{"compound": "HCOO adsorbed on Ni(111)", "method": "optB88-vdW//rev-vdW-DF2", "remark": "the same calculation in rev-vdW-DF2 missed its lab check", "formation energy E_f with respect to gaseous H2O, CH4 and H2 [eV]": 0.95}